Simulation summary

ZrTa$_2$Pd$_9$ (I4/mmm); r2SCAN meta-GGA; interband ε2 (3 eV) 30; interband ε2 (5 eV) 10
LaCu$_2$Al$_2$ (I4/mmm); r2SCAN meta-GGA; interband ε2 (3 eV) 8.6; interband ε2 (5 eV) 8.8